We ran r2SCAN meta-GGA on Hf3Ti3BBi2 in P-62m and found that its heat of formation is -0.37 eV/atom. When InAlO3 in C2/c is calculated with r2SCAN meta-GGA, the heat of formation is -2.55 eV/atom.